Relaxed structures from a DFT study of these cases:
- O on C's site with added H near the interface of nitrided SiO2 on the polar faces of 4H-SiC
- O on C's site near the interface of nitrided SiO2 on the polar faces of 4H-SiC

They can include metastable forms and reference structures, such as a clean host or a free molecule. Learned potentials proposed many of the starting structures, and made any amorphous part.

A periodic cell (C82H4N13O63Si122, charge +3), relaxed in r2SCAN:
284
Lattice="11.0972 0 0 -0.4268 11.089 0 -0.4669 -0.38 26.8402" pbc="T T T"
C 7.972 0.722 0.526
C 2.013 2.079 0.698
C 6.322 6.53 0.734
C 3.263 7.29 0.654
C 0.212 7.951 0.653
C 10.115 2.96 0.774
C 1.203 5.075 0.842
N 4.995 1.397 0.913
N 8.376 8.808 0.891
N 5.398 9.592 0.857
N 2.443 10.278 0.936
N 10.534 10.992 0.89
N 7.08 3.626 0.962
N 4.178 4.301 0.963
N 9.234 5.845 1
Si 7.098 10.04 1.23
Si 1.566 0.355 1.334
Si 9.707 1.161 1.273
Si 6.671 1.919 1.327
Si 3.743 2.605 1.333
Si 5.022 7.892 1.265
Si 1.988 8.601 1.325
Si 10.042 9.324 1.282
Si 4.135 10.787 1.34
Si 0.749 3.35 1.391
Si 8.762 4.149 1.406
Si 5.825 4.789 1.419
Si 2.929 5.519 1.409
Si -0.17 6.256 1.446
Si 8.045 7.101 1.393
C 1.568 0.404 3.238
C 9.667 1.15 3.184
C 6.699 1.871 3.231
C 3.706 2.613 3.24
C 4.98 7.789 3.18
C 1.985 8.517 3.22
C 10.127 9.257 3.208
C 7.118 10.045 3.175
C 4.135 10.751 3.236
C 0.734 3.363 3.262
C 8.819 4.103 3.282
C 5.845 4.846 3.289
C 2.87 5.583 3.281
C -0.13 6.308 3.3
C 7.967 7.074 3.271
Si 0.272 1.643 3.832
Si 6.691 8.319 3.849
Si 8.822 10.513 3.827
Si 6.264 0.16 3.869
Si 3.285 0.896 3.859
Si 8.392 2.371 3.872
Si 5.418 3.108 3.879
Si 2.441 3.846 3.887
Si 10.531 4.581 3.897
Si 7.546 5.343 3.906
Si 4.572 6.078 3.889
Si 1.579 6.802 3.893
Si 9.682 7.556 3.893
Si 3.705 9.032 3.856
Si 0.716 9.776 3.872
C 0.265 1.656 5.713
C 8.825 10.493 5.741
C 6.254 0.144 5.783
C 3.291 0.9 5.762
C 8.402 2.357 5.775
C 5.433 3.107 5.773
C 2.439 3.849 5.776
C 10.532 4.594 5.78
C 7.552 5.337 5.791
C 4.574 6.074 5.782
C 1.577 6.809 5.788
C 9.685 7.558 5.782
C 6.687 8.292 5.762
C 3.705 9.013 5.766
C 0.732 9.79 5.812
Si 1.567 0.478 6.266
Si 9.684 1.12 6.372
Si 6.698 1.865 6.408
Si 3.735 2.626 6.381
Si 0.719 3.373 6.372
Si 8.825 4.092 6.393
Si 5.851 4.833 6.409
Si 2.872 5.572 6.4
Si -0.136 6.317 6.399
Si 7.976 7.057 6.407
Si 4.993 7.786 6.411
Si 2.015 8.52 6.424
Si 10.106 9.276 6.4
Si 7.115 10.006 6.396
Si 4.114 10.732 6.408
O 1.512 0.795 7.958
C 9.728 1.09 8.266
C 6.698 1.849 8.302
C 3.741 2.604 8.265
C 0.718 3.383 8.263
C 8.82 4.081 8.269
C 5.85 4.818 8.301
C 2.882 5.536 8.283
C -0.144 6.31 8.279
C 7.981 7.042 8.302
C 4.996 7.769 8.308
C 2.029 8.425 8.318
C 10.115 9.25 8.291
C 7.112 9.996 8.296
C 4.061 10.72 8.323
Si 2.035 2.189 8.822
Si 7.992 0.622 8.937
Si 4.982 1.351 8.95
Si 10.094 2.839 8.863
Si 7.129 3.583 8.934
Si 4.156 4.32 8.942
Si 1.16 5.112 8.886
Si 9.266 5.796 8.932
Si 6.28 6.537 8.945
Si 8.399 8.763 8.942
Si 3.312 7.221 8.961
Si 0.294 7.998 8.957
Si 5.41 9.482 8.958
Si -0.577 10.921 8.991
Si 2.485 10.025 9.115
H 0.974 10.339 9.193
C 2.036 2.017 10.676
C 10.082 2.828 10.71
C 1.168 5.094 10.747
C 7.993 0.624 10.833
C 4.996 1.344 10.839
C 7.141 3.586 10.827
C 4.148 4.305 10.849
C 9.276 5.793 10.832
C 6.28 6.531 10.839
C 8.422 8.769 10.834
C -0.114 -0.097 10.866
C 3.291 7.24 10.87
C 0.291 8.009 10.864
C 5.427 9.469 10.856
C 2.477 10.18 10.965
Si 0.727 3.317 11.142
Si 8.863 4.06 11.448
Si 1.602 0.367 11.529
Si 9.701 1.148 11.463
Si 6.702 1.866 11.457
Si 3.704 2.576 11.456
Si 5.864 4.81 11.49
Si 2.847 5.517 11.506
Si -0.119 6.264 11.505
Si 7.991 7.038 11.451
Si 4.993 7.734 11.514
Si 1.996 8.449 11.543
Si 10.121 9.263 11.5
Si 7.128 9.99 11.476
Si 4.177 10.71 11.523
C 0.758 3.296 12.867
C 6.695 1.872 13.32
C 8.008 7.046 13.308
C 9.733 1.162 13.35
C 3.694 2.589 13.361
C 8.913 4.035 13.358
C 5.914 4.817 13.394
C 2.836 5.48 13.436
C -0.115 6.231 13.448
C 4.982 7.707 13.427
C 1.981 8.452 13.405
C 10.124 9.299 13.397
C 7.123 9.996 13.357
C 4.163 10.697 13.393
C 1.607 0.398 13.5
Si 0.364 1.823 13.916
Si 2.218 3.717 13.905
Si -0.363 4.364 13.91
Si 7.67 5.321 13.944
Si 6.271 0.154 13.993
Si 3.345 0.875 14.039
Si 8.411 2.353 13.954
Si 5.426 3.118 14.012
Si 9.682 7.571 13.985
Si 6.709 8.252 14
Si 3.695 8.967 13.969
Si 8.811 10.546 13.976
Si 4.558 5.95 14.08
Si 1.572 6.711 14.126
Si 0.726 9.722 14.106
C 0.742 3.283 15.197
O 7.963 5.439 15.547
H 6.718 8.245 15.478
O 8.402 2.192 15.585
O 3.497 8.927 15.582
O 8.564 10.741 15.6
N 6.317 0.414 15.72
O 3.648 0.968 15.652
O 4.558 5.675 15.706
N 9.507 7.767 15.683
N 5.376 3.103 15.76
N 0.745 9.41 15.837
N 1.645 6.777 15.885
Si 7.94 0.758 16.238
Si 5.067 1.467 16.33
H 0.721 3.261 16.285
Si 2.145 8.421 16.336
Si 8.995 6.305 16.457
O 10.372 5.43 16.692
Si -0.623 8.767 16.729
Si 5.017 4.497 16.762
Si 0.617 6.235 17.208
O 6.134 5.175 17.724
O 0.036 7.669 17.734
O 7.932 0.879 17.807
O 3.908 3.93 17.833
O 8.234 6.761 17.77
O 9.755 9.684 17.84
O 4.917 1.53 17.937
O 2.602 8.402 17.853
Si 6.879 6.353 18.55
O 1.167 5.639 18.624
O 5.966 7.683 18.692
O 0.29 0.637 18.83
Si 3.993 2.6 18.779
O 2.52 1.985 18.981
Si 10.014 10.466 19.235
Si 7.627 0.388 19.315
O 6.031 10.347 19.338
Si 2.48 8.849 19.393
O 2.084 10.415 19.381
Si 1.727 0.732 19.582
O 9.009 -0.248 19.814
Si 5.546 8.839 19.753
O 7.439 5.818 19.957
Si 0.691 6.368 20.042
O 3.959 8.77 20.02
O 10.151 6.22 20.127
O 1.44 7.825 20.112
O 7.419 1.74 20.167
O 4.632 2.847 20.229
O -0.371 9.789 20.562
Si 8.813 5.531 20.769
O 8.934 3.907 20.891
O 6.248 8.444 21.149
O 1.416 0.85 21.182
Si 7.929 2.721 21.365
O 1.206 5.63 21.396
Si 5.132 2.635 21.748
Si 0.207 10.656 21.83
O 6.556 3.388 21.935
O 5.409 1.081 22.142
O 8.588 6.167 22.233
O 7.564 10.458 22.172
O 8.673 1.852 22.519
Si 6.593 9.222 22.505
O 10.522 0.019 22.779
O 3.992 3.146 22.763
O 1.258 9.888 22.804
Si 8.974 0.335 22.999
Si 1.311 5.785 22.99
O 5.279 9.808 23.24
O 2.372 6.928 23.43
Si 5.258 0.241 23.514
Si 7.734 6.649 23.491
O 7.328 8.196 23.475
O 1.833 4.391 23.59
O 6.406 5.732 23.671
O -0.075 6.162 23.731
O 3.703 0.232 23.883
Si 3.194 3.675 24.046
Si 2.021 10.364 24.153
O 8.632 0.03 24.578
O 6.125 0.874 24.76
O 4.204 4.695 24.807
Si 5.302 5.873 24.821
O 8.643 6.578 24.819
O 4.587 7.332 24.752
Si 2.993 7.55 24.767
O 2.548 9.067 24.955
O 1.488 0.137 25.127
O 2.658 2.544 25.08
Si 10.127 6.068 25.061
O -0.061 2.184 25.191
O 8.246 2.397 25.339
Si 7.586 0.886 25.474
O 9.976 4.497 25.459
Si 1.416 1.667 25.649
Si 9.72 2.931 25.784
O 2.509 6.712 26.118
O -0.275 7.185 26.109
O 6.143 5.882 26.212
H 0.786 4.703 26.591

A periodic cell (C82H4N13O63Si122, net moment 1 μB), relaxed in r2SCAN:
284
Lattice="11.0972 0 0 -0.4268 11.089 0 -0.4669 -0.38 26.8402" pbc="T T T"
C 7.985 0.72 0.532
C 2.028 2.081 0.699
C 3.29 7.313 0.694
C 0.212 7.971 0.686
C 10.13 2.959 0.782
C 1.22 5.086 0.848
C 6.347 6.537 0.751
N 5.416 9.582 0.85
N 5.009 1.398 0.906
N 8.384 8.808 0.889
N 2.454 10.27 0.931
N 10.546 10.991 0.888
N 7.097 3.628 0.962
N 4.198 4.314 0.954
N 9.255 5.846 1.001
Si 7.109 10.026 1.249
Si 1.58 0.345 1.346
Si 9.726 1.154 1.29
Si 6.684 1.922 1.341
Si 3.764 2.616 1.337
Si 5.034 7.873 1.275
Si 1.996 8.575 1.332
Si 10.054 9.312 1.297
Si 4.149 10.774 1.34
Si 0.766 3.36 1.401
Si 8.779 4.156 1.421
Si 5.847 4.8 1.427
Si 2.948 5.54 1.419
Si 8.055 7.098 1.402
Si -0.154 6.273 1.461
C 1.584 0.408 3.237
C 9.675 1.152 3.189
C 6.712 1.874 3.233
C 3.723 2.624 3.228
C 4.998 7.793 3.194
C 1.993 8.525 3.236
C 10.135 9.266 3.217
C 7.133 10.047 3.182
C 4.155 10.746 3.221
C 0.747 3.368 3.264
C 8.833 4.107 3.289
C 5.861 4.852 3.292
C 2.885 5.588 3.287
C -0.116 6.314 3.312
C 7.987 7.079 3.277
Si 3.318 0.899 3.837
Si 0.284 1.644 3.835
Si 8.84 10.508 3.843
Si 6.28 0.157 3.873
Si 8.407 2.371 3.882
Si 5.435 3.113 3.884
Si 2.456 3.85 3.894
Si 10.546 4.588 3.909
Si 7.562 5.349 3.916
Si 4.587 6.083 3.9
Si 1.593 6.81 3.908
Si 9.696 7.563 3.907
Si 6.703 8.316 3.859
Si 3.715 9.027 3.859
Si 0.73 9.773 3.883
C 3.341 0.91 5.703
C 0.27 1.66 5.704
C 6.272 0.148 5.782
C 8.412 2.362 5.779
C 5.448 3.118 5.772
C 2.448 3.851 5.781
C 10.542 4.6 5.788
C 7.564 5.342 5.797
C 4.583 6.078 5.789
C 1.587 6.816 5.799
C 9.696 7.567 5.794
C 6.697 8.295 5.769
C 3.714 9.018 5.771
C 0.746 9.806 5.822
C 8.836 10.497 5.753
Si 1.615 0.505 6.234
Si 9.695 1.122 6.386
Si 6.706 1.869 6.413
Si 3.751 2.628 6.385
Si 0.724 3.37 6.383
Si 8.833 4.095 6.402
Si 5.861 4.842 6.416
Si 2.878 5.577 6.411
Si -0.13 6.327 6.41
Si 7.984 7.065 6.418
Si 4.998 7.796 6.418
Si 2.018 8.536 6.437
Si 10.12 9.289 6.426
Si 7.127 10.01 6.408
Si 4.129 10.743 6.404
O 1.762 0.947 7.799
C 9.685 1.103 8.271
C 6.69 1.856 8.305
C 3.774 2.645 8.274
C 0.718 3.39 8.272
C 8.824 4.082 8.277
C 5.86 4.83 8.306
C 2.885 5.546 8.291
C -0.143 6.314 8.289
C 7.972 7.035 8.312
C 4.992 7.775 8.314
C 2.017 8.441 8.33
C 10.088 9.222 8.313
C 7.117 9.992 8.304
C 4.093 10.726 8.317
Si 2.063 2.206 8.801
Si 7.981 0.626 8.936
Si 4.98 1.362 8.943
Si 10.093 2.833 8.866
Si 7.126 3.585 8.933
Si 4.168 4.337 8.942
Si 1.157 5.115 8.889
Si 9.261 5.798 8.933
Si 6.275 6.544 8.946
Si 8.393 8.754 8.95
Si 3.299 7.242 8.963
Si 0.284 8.009 8.964
Si 5.407 9.495 8.953
H 0.993 10.584 9.04
Si 10.417 10.906 9.047
Si 2.475 10.077 9.093
C 2.028 2.006 10.665
C 10.076 2.813 10.718
C 7.979 0.62 10.838
C 4.988 1.338 10.841
C 7.133 3.581 10.832
C 1.163 5.083 10.753
C 9.269 5.785 10.839
C 6.271 6.526 10.845
C 8.407 8.755 10.847
C -0.156 -0.128 10.92
C 4.143 4.302 10.855
C 3.282 7.238 10.875
C 0.281 8.005 10.88
C 5.418 9.467 10.857
C 2.463 10.168 10.968
Si 0.726 3.298 11.132
Si 3.695 2.563 11.443
Si 8.861 4.046 11.44
Si 1.585 0.352 11.504
Si 9.686 1.13 11.473
Si 6.694 1.857 11.451
Si 5.861 4.802 11.483
Si 2.844 5.512 11.498
Si -0.122 6.256 11.497
Si 7.984 7.026 11.451
Si 4.986 7.732 11.504
Si 1.992 8.448 11.537
Si 10.1 9.248 11.519
Si 7.121 9.983 11.469
Si 4.161 10.7 11.512
C 0.748 3.288 12.861
C 6.682 1.866 13.324
C 7.997 7.035 13.318
C 9.719 1.157 13.366
C 3.682 2.581 13.361
C 8.902 4.03 13.361
C 5.903 4.811 13.399
C 2.826 5.476 13.438
C 4.97 7.703 13.428
C 1.968 8.447 13.414
C 10.109 9.281 13.424
C 7.112 9.991 13.361
C 4.149 10.692 13.394
C 1.593 0.39 13.505
C -0.126 6.225 13.455
Si 0.36 1.812 13.905
Si 8.402 2.346 13.947
Si 2.216 3.708 13.888
Si -0.368 4.353 13.89
Si 7.662 5.307 13.937
Si 6.261 0.143 13.976
Si 3.334 0.865 14.022
Si 5.416 3.108 13.991
Si 9.675 7.552 13.982
Si 6.7 8.243 13.988
Si 3.688 8.959 13.958
Si 8.804 10.535 13.972
Si 4.553 5.944 14.062
Si 1.567 6.699 14.11
Si 0.717 9.715 14.096
C 0.738 3.279 15.188
H 6.711 8.236 15.47
O 3.635 0.961 15.649
O 8.382 2.19 15.589
O 7.954 5.421 15.554
O 3.493 8.916 15.583
O 8.552 10.73 15.608
N 6.304 0.402 15.718
O 4.556 5.676 15.706
N 9.507 7.742 15.694
N 5.364 3.094 15.755
N 0.736 9.404 15.846
N 1.633 6.765 15.889
Si 7.925 0.751 16.219
Si 5.055 1.457 16.309
H 0.718 3.261 16.277
Si 2.135 8.411 16.317
Si 8.989 6.286 16.453
Si 5.006 4.487 16.739
O 10.361 5.413 16.728
Si -0.624 8.748 16.722
Si 0.612 6.229 17.203
O 6.115 5.156 17.729
O 0.029 7.659 17.749
O 7.924 0.87 17.797
O 3.901 3.926 17.831
O 8.225 6.741 17.772
O 2.592 8.401 17.845
O 9.748 9.662 17.846
O 4.907 1.518 17.926
Si 6.869 6.333 18.538
O 1.163 5.637 18.632
O 5.959 7.667 18.696
O 0.286 0.626 18.82
Si 3.99 2.591 18.76
O 2.512 1.981 18.975
Si 10.008 10.455 19.226
Si 7.624 0.381 19.297
O 6.032 10.334 19.337
Si 2.472 8.843 19.378
O 2.083 10.412 19.39
Si 1.721 0.728 19.573
Si 5.54 8.828 19.749
O 9.008 -0.244 19.809
O 7.425 5.803 19.954
Si 0.68 6.369 20.039
O 3.952 8.765 20.011
O 10.138 6.215 20.125
O 1.433 7.828 20.113
O 7.409 1.732 20.155
O 4.622 2.826 20.22
O -0.377 9.793 20.564
Si 8.801 5.523 20.763
O 8.927 3.895 20.879
O 6.236 8.438 21.149
O 1.403 0.859 21.171
Si 7.917 2.712 21.353
O 1.187 5.644 21.403
Si 5.122 2.628 21.74
Si 0.203 10.664 21.829
O 6.546 3.388 21.914
O 5.423 1.081 22.143
O 8.574 6.152 22.225
O 7.577 10.437 22.162
O 8.655 1.839 22.506
Si 6.596 9.209 22.506
O 3.978 3.138 22.747
O 10.517 0.029 22.774
O 1.261 9.903 22.795
Si 8.965 0.327 23.003
Si 1.291 5.793 23.003
O 5.291 9.813 23.238
O 2.347 6.935 23.44
Si 5.27 0.245 23.521
Si 7.727 6.624 23.496
O 7.331 8.177 23.463
O 1.827 4.389 23.568
O 6.396 5.716 23.662
O -0.1 6.149 23.734
O 3.71 0.239 23.862
Si 3.186 3.675 24.038
Si 2.031 10.367 24.151
O 8.62 0.013 24.571
O 4.589 7.33 24.689
O 6.137 0.875 24.76
O 4.203 4.691 24.781
Si 5.298 5.875 24.826
O 8.632 6.552 24.814
Si 2.993 7.539 24.785
O 2.575 9.074 24.929
O 1.496 0.142 25.113
O 2.654 2.539 25.061
Si 10.123 6.07 25.095
O -0.056 2.176 25.191
O 8.266 2.378 25.333
Si 7.596 0.876 25.501
O 9.978 4.485 25.45
Si 1.42 1.666 25.665
Si 9.73 2.926 25.804
O 2.526 6.723 26.118
O -0.289 7.168 26.116
O 6.137 5.884 26.201
H 0.801 4.725 26.599

A periodic cell (C82H4N13O63Si122, charge +2, net moment 1 μB), relaxed in r2SCAN:
284
Lattice="11.0972 0 0 -0.4268 11.089 0 -0.4669 -0.38 26.8402" pbc="T T T"
C 7.951 0.703 0.536
C 1.998 2.062 0.707
C 3.261 7.286 0.681
C 0.181 7.95 0.669
C 10.1 2.943 0.785
C 6.313 6.513 0.754
N 4.973 1.379 0.929
C 1.19 5.066 0.852
N 8.336 8.787 0.88
N 5.37 9.571 0.874
N 2.42 10.253 0.94
N 10.511 10.973 0.888
N 7.066 3.609 0.977
N 4.163 4.281 0.985
N 9.222 5.827 1.009
Si 7.07 10.012 1.242
Si 1.545 0.327 1.335
Si 9.691 1.139 1.281
Si 6.651 1.904 1.341
Si 4.998 7.852 1.269
Si 1.969 8.547 1.305
Si 10.01 9.287 1.265
Si 3.724 2.586 1.356
Si 0.736 3.342 1.398
Si 8.75 4.138 1.419
Si 5.813 4.776 1.435
Si 2.916 5.517 1.42
Si 8.017 7.076 1.396
Si 4.105 10.762 1.354
Si -0.186 6.253 1.453
C 1.535 0.379 3.243
C 9.64 1.138 3.191
C 6.673 1.859 3.245
C 4.965 7.774 3.198
C 1.973 8.489 3.206
C 10.085 9.233 3.188
C 7.095 10.032 3.186
C 3.677 2.588 3.272
C 0.72 3.351 3.27
C 8.804 4.091 3.298
C 5.825 4.826 3.311
C 2.855 5.565 3.298
C -0.145 6.29 3.315
C 7.948 7.056 3.279
C 4.104 10.739 3.26
Si 0.247 1.632 3.819
Si 0.686 9.711 3.806
Si 8.806 10.491 3.824
Si 6.243 0.144 3.874
Si 3.244 0.869 3.885
Si 8.37 2.359 3.874
Si 5.391 3.088 3.901
Si 2.423 3.833 3.907
Si 10.521 4.565 3.913
Si 7.528 5.327 3.916
Si 4.555 6.066 3.901
Si 1.565 6.788 3.898
Si 9.658 7.533 3.889
Si 6.67 8.3 3.851
Si 3.683 9.006 3.851
C 0.227 1.658 5.703
C 0.685 9.685 5.697
C 6.235 0.145 5.788
C 3.204 0.863 5.843
C 8.369 2.361 5.779
C 5.385 3.087 5.805
C 2.419 3.842 5.807
C 10.531 4.571 5.812
C 7.531 5.321 5.808
C 4.555 6.069 5.801
C 1.568 6.801 5.806
C 9.658 7.525 5.788
C 6.67 8.289 5.771
C 3.687 9.009 5.773
C 8.812 10.49 5.751
Si 1.428 0.346 6.152
Si 9.642 1.132 6.368
Si 6.672 1.865 6.411
Si 3.679 2.606 6.433
Si 0.719 3.337 6.4
Si 8.813 4.086 6.404
Si 5.824 4.825 6.415
Si 2.852 5.574 6.417
Si -0.143 6.306 6.407
Si 7.95 7.049 6.405
Si 4.973 7.79 6.412
Si 1.991 8.529 6.402
Si 10.081 9.241 6.376
Si 7.1 10.006 6.396
Si 4.104 10.726 6.42
H 0.55 0.093 7.434
C 9.664 1.14 8.277
C 6.701 1.877 8.311
C 3.734 2.627 8.333
C 0.754 3.28 8.311
C 8.833 4.093 8.295
C 5.842 4.837 8.312
C 2.86 5.585 8.313
C -0.125 6.306 8.302
C 7.967 7.053 8.307
C 4.98 7.794 8.316
C 1.988 8.597 8.325
C 10.104 9.24 8.291
C 7.127 10.009 8.303
C 4.158 10.744 8.328
O 1.941 0.489 8.743
Si 10.878 -0.124 8.885
Si 7.97 0.644 8.945
Si 10.104 2.851 8.903
Si 7.123 3.607 8.928
Si 1.164 5.079 8.92
Si 9.258 5.822 8.92
Si 6.261 6.56 8.942
Si 0.294 8.039 8.947
Si 8.393 8.774 8.937
Si 5.013 1.385 8.959
Si 2.1 2.163 9.038
Si 4.15 4.362 8.963
Si 3.279 7.309 8.966
Si 5.435 9.503 8.955
Si 2.536 10.245 9.061
C -0.084 -0.072 10.799
C 8.003 0.654 10.849
C 10.107 2.866 10.776
C 7.12 3.612 10.825
C 1.158 5.109 10.81
C 9.264 5.829 10.825
C 6.272 6.563 10.841
C 8.42 8.801 10.831
C 5 1.377 10.853
C 2.03 2.141 10.893
C 4.149 4.349 10.873
C 3.279 7.28 10.882
C 0.293 8.057 10.853
C 5.429 9.497 10.86
C 2.462 10.227 10.923
Si 0.712 3.382 11.338
Si 8.828 4.091 11.39
Si -0.127 6.335 11.436
Si 7.979 7.076 11.435
Si 1.61 0.394 11.528
Si 9.729 1.159 11.459
Si 6.709 1.887 11.459
Si 3.743 2.626 11.508
Si 5.86 4.847 11.488
Si 2.855 5.55 11.527
Si 4.99 7.767 11.511
Si 1.999 8.501 11.521
Si 10.121 9.307 11.469
Si 7.131 10.017 11.473
Si 4.174 10.737 11.506
C 0.682 3.411 13.161
C 6.713 1.902 13.326
C 8.829 4.093 13.321
C 7.983 7.091 13.297
C 9.768 1.189 13.372
C 3.74 2.609 13.379
C 5.889 4.852 13.401
C -0.145 6.355 13.409
C 4.971 7.738 13.433
C 1.978 8.483 13.392
C 10.116 9.351 13.379
C 7.126 10.03 13.359
C 4.17 10.72 13.383
C 1.626 0.392 13.474
C 2.834 5.495 13.477
Si 10.533 4.609 13.63
Si 8.428 2.369 13.943
Si 7.611 5.382 13.924
Si 6.282 0.178 13.981
Si 3.368 0.886 14.03
Si 0.43 1.763 14.018
Si 5.454 3.142 14.02
Si 2.328 3.701 14.01
Si 9.64 7.649 13.956
Si 6.694 8.293 13.993
Si 3.695 8.996 13.958
Si 8.813 10.576 13.971
Si 4.558 5.985 14.093
Si 1.586 6.744 14.105
Si 0.725 9.736 14.087
C 1.384 2.726 15.403
O 7.955 5.451 15.521
H 6.715 8.275 15.472
O 3.678 0.96 15.649
O 8.43 2.224 15.578
O 3.486 8.963 15.575
O 8.582 10.765 15.602
N 6.34 0.437 15.714
O 4.567 5.692 15.723
N 9.492 7.778 15.662
N 5.395 3.118 15.77
N 0.724 9.422 15.826
N 1.65 6.801 15.863
Si 7.958 0.786 16.231
Si 5.087 1.478 16.328
Si 2.133 8.45 16.313
Si 9.025 6.287 16.408
H 1.444 2.659 16.486
O 10.428 5.396 16.54
Si -0.635 8.764 16.716
Si 5.031 4.506 16.767
Si 0.63 6.227 17.166
O 6.157 5.173 17.722
O -0.006 7.63 17.703
O 7.95 0.908 17.801
O 3.925 3.934 17.844
O 8.32 6.67 17.773
O 2.558 8.429 17.835
O 9.749 9.665 17.846
O 4.936 1.534 17.936
Si 6.934 6.335 18.537
O 1.147 5.625 18.594
O 6.061 7.696 18.649
O 0.343 0.596 18.797
Si 4.015 2.599 18.786
O 2.542 1.971 18.981
Si 10.035 10.458 19.23
Si 7.648 0.401 19.307
O 6.066 10.343 19.316
Si 2.501 8.835 19.388
O 2.14 10.409 19.442
Si 1.756 0.716 19.594
Si 5.593 8.827 19.72
O 9.042 -0.209 19.805
O 7.45 5.803 19.957
Si 0.693 6.35 20.032
O 4.002 8.716 19.952
O 10.154 6.205 20.125
O 1.454 7.805 20.088
O 7.417 1.742 20.166
O 4.644 2.843 20.237
O -0.36 9.782 20.559
Si 8.819 5.517 20.779
O 8.94 3.892 20.897
O 6.27 8.434 21.125
O 1.398 0.855 21.18
Si 7.929 2.711 21.376
O 1.207 5.622 21.387
Si 5.134 2.625 21.762
Si 0.206 10.651 21.836
O 6.558 3.38 21.944
O 5.417 1.07 22.141
O 8.576 6.154 22.233
O 7.575 10.436 22.159
O 8.669 1.831 22.521
Si 6.597 9.202 22.493
O 10.517 0.005 22.78
O 3.982 3.122 22.764
O 1.262 9.884 22.797
Si 8.967 0.314 23.008
Si 1.293 5.77 22.993
O 5.277 9.793 23.209
O 2.346 6.915 23.433
Si 5.257 0.221 23.51
Si 7.718 6.621 23.498
O 7.32 8.173 23.463
O 1.823 4.367 23.566
O 6.388 5.71 23.668
O -0.104 6.123 23.72
O 3.701 0.215 23.868
Si 3.18 3.659 24.048
Si 2.023 10.345 24.159
O 8.615 0.001 24.578
O 4.58 7.317 24.713
O 6.12 0.844 24.758
O 4.193 4.675 24.796
Si 5.288 5.859 24.829
O 8.624 6.544 24.816
Si 2.98 7.516 24.783
O 2.553 9.048 24.945
O 1.488 0.123 25.124
O 2.64 2.527 25.076
Si 10.114 6.05 25.074
O -0.077 2.155 25.2
O 8.238 2.365 25.341
Si 7.576 0.859 25.491
O 9.96 4.469 25.453
Si 1.404 1.649 25.662
Si 9.707 2.911 25.797
O 2.509 6.682 26.11
O -0.296 7.138 26.109
O 6.122 5.854 26.213
H 0.774 4.706 26.603
